Simulation summary

Ba3 O7 Ru1 (No. 127) by DFT-r2SCAN -> E$_{form}$ -2.01 eV/atom
Ac3 I1 S8 Si2 (No. 15), Si-site P (PSi), in the growth environment that most promotes this defect by r2SCAN+rVV10 with HSE06 band edges (remark: further charges may be stable) -> defect formation energy of the +1 charge state for E$_F$ at the valence band edge -1.63 eV, defect formation energy of the 0 charge state for E$_F$ at the valence band edge 1.25 eV, defect formation energy of the -1 charge state for E$_F$ at the valence band edge 3.56 eV, defect formation energy of the -2 charge state for E$_F$ at the valence band edge 7.00 eV, defect formation energy of the -3 charge state for E$_F$ at the valence band edge 10.25 eV